Crystal  Case  Functional  Remark  Result
α-cristobalite SiO$_2$(101) surface with 4.9 single silanols/nm²  etch step (*O)2Si(OH)2 + H2O(g) + NH3(g) → (*O)Si(OH)3 + *OH + NH3(g) (H2O breaking the Si-O back bond, with NH3 as the proton's relay; once the site has reacted with 1 H2O), 1.63 nm² cell  r2SCAN+rVV10  not checked against measurements; a better way to the gas may need less  energy required to desorb the volatile reaction product 0.77 eV
the aqueous cleavage of the Ta-O bond of TaO(OH)2-OTaO(OH)2 (a cluster model of Ta2O5) by HF2⁻  3 further explicit waters, etchant at 1 mol/L, a path on which the metal first binds the new group  LC-ωPBE-D3(BJ)/SMD//B3LYP-D4  this method missed its lab check; rough, as its top isn't a saddle; the metal has fewer neighbors than in many solids, so may react far more easily than its film; the metal may hold too few waters; ωB97M-V's barriers on metals are below measured ones; forms with a further bridge, which can be much lower, were left out  Gibbs free energy barrier at 25 °C (largest rise from the reactants or any preceding minimum) 86.2 kJ/mol; log10 of the Eyring rate constant per bond (s⁻¹) at 25 °C and 1 M etchant -2.3
bare (111) face of copper  TaCl5 adsorbed, 0.88 nm² cell, gas at 10 Pa  transition-state theory on r2SCAN+rVV10  -  lg θ$_{eq}$ for molecular adsorption at 250 °C, with no reactions considered 0.0
(110)-oriented silicon terminated with one hydrogen per topmost surface atom  reaction Si-H* + BCl3 → Si-Cl* + BHCl2, 1.25 nm² cell  optB88-vdW//r2SCAN+rVV10  r2SCAN+rVV10 missed its lab check on barriers  activation barrier relative to the adsorbed state 0.96 eV; ΔE$_{TS}$ (vs. separated reactants) 0.57 eV
amorphous Ga-Zn oxide (Ga:Zn = 2:1)  O atom (neighbours Ga at 1.84 Å (which has 5 O), Ga at 1.84 Å (3 O), Zn at 2.00 Å (4 O); 2.93 Å from the defect) at an O vacancy (charge +1; the missing O was bonded to 2 Ga and 1 Zn; nearest metals Ga at 1.4 Å, Ga at 1.8 Å, Zn at 2.6 Å, Ga at 3.5 Å and Zn at 3.6 Å)  r2SCAN  a learned potential made the glass; this form is never the stable one in HSE06  l = 0 component of the spin population in the atom's PAW augmentation sphere 0.006 electrons; p-projected spin density integrated over the atomic PAW sphere 0.051 electrons
gas-phase ion-pair formation e⁻ + HfCp(NMe2)3 → Hf(NMe2)3⁺ + Cp⁻ + e⁻  -  PBE0-D3(BJ)//ωB97X-D3(BJ)  not checked against measurements  thermodynamic threshold (T = 0 K) 7.73 eV
electron-induced heterolytic cleavage Si$_2$H$_4$ → Si$_2$H$_3$⁺ + H⁻ in the gas phase  parent molecule: disilene  CCSD(T)//ωB97X-D3(BJ)  not checked against measurements  thermodynamic threshold (T = 0 K) 10.18 eV
an intermediate of the gas-phase ligand exchange Al(CH3)2Cl + AlI3 → Al(CH3)2I + AlClI2  singlet, with both the old and the new bonds  ωB97X-D3(BJ)  -  Al–Cl distance (bond formed in the reaction) 2.24 Å; Mayer bond order of the Al–Cl bond formed in the reaction 0.74
Ti$_2$InC MAX phase  r2SCAN structure  PBEsol + Boltzmann transport with a constant mean free path  not checked against measurements  transverse orbital magnetoresistance Δρ/ρ at Bλ = 100 T nm (averaged over three axes) 0.82 %; transverse orbital magnetoresistance Δρ/ρ at Bλ = 1000 T nm (averaged over three axes) 37 %; longitudinal orbital MR (three-axis average, field × mean free path = 100 T nm) 0.085 %; longitudinal orbital MR (three-axis average, field × mean free path = 1000 T nm) 2.2 %
gaseous MoO2FCl⁻  doublet, anion of: chlorofluorodioxomolybdenum  ωB97X-D3(BJ)  -  center-to-ligand Mo-O separation 1.704 Å; Mo–F distance 1.933 Å; Mo–Cl distance 2.367 Å; Cl–Mo–F angle 92 degrees; Cl–Mo–O angle 112 degrees; F–Mo–O angle 111 degrees
bare (0001) face of ruthenium  reaction RuO4 → RuO3* + O* at a full inhibitor layer of methanesulfonic acid (bound by MeSO3H → CH3SO3* + ½ H2; 5.7 per nm²), 1.57 nm² cell  r2SCAN+rVV10  includes a rearrangement of the surface; the inhibitors move aside, over an unknown barrier  shorter of the two Ru-O distances involved in the reaction at the transition state 1.99 Å; longer forming-or-breaking Ru-O distance at the TS 2.53 Å
amorphous InGaZnO4 with 6.9 OH per nm²  surface Ga atom (bonded to 5 O; 2.7 Å below the adsorbate-free surface's top heavy atom) beside intact adsorbed AlCl3, coverage 0.86 per nm²  r2SCAN ΔSCF on r2SCAN+rVV10 geometries  its lab check passed, but had no case like this; one small patch, and a learned potential made the glass; the surface is metastable, as it has a lower form; a bond of the surface opens  Ga 2p3/2 relative binding energy (substrate line set to zero) 0.56 eV; Ga 2p3/2 core-level shift excluding final-state screening, relative to the same line of the substrate 0.24 eV; final-state component of the Ga 2p3/2 CLS (referenced to the substrate line) 0.32 eV